Calculations on NaKPdC2 (P3m1) with DFT-LDA (remark: doubtful) yield a static dielectric constant of 12.0. Calculations on MgCdGe2P4 (I-4) with GGA-PBEsol yield a static dielectric constant of 13.3.